Computed values

| formula | space group | method | remark | formation energy [eV/atom] |
|---|---|---|---|---|
| TiMo3 | P4/mmm | RPA@r2SCAN | - | -0.08 |
| ScInAl2N4 | R-3m | PBEsol | - | -1.08 |
| MgTaPt₆ | Cmmm | r2SCAN | - | -0.64 |
| Au₂SnSSe₂ | Cmc2₁ | r2SCAN | - | -0.21 |
| YC8 | P6/mmm | HSE06 | doubtful: it includes the strain energy of another functional's geometry | -0.03 |
| SrGeCl | R-3m | r2SCAN+rVV10 | - | -1.68 |
| MgZr₂Cu | P4mm | rSCAN | doubtful: it includes the strain energy of another functional's geometry | -0.08 |
| SrCu₄P₂ | R3̄m | r2SCAN+SOC | - | -0.47 |
| RbBa₂AgBr₆ | R3 | r2SCAN+SOC | - | -2.04 |
| Ti2GaSb3 | P-4m2 | PBEsol | - | -0.45 |
| Cd₃ZnSe₄ | Amm2 | HSE06 | - | -0.78 |
| InGa4Sb5 | R3m | PBEsol | - | -0.09 |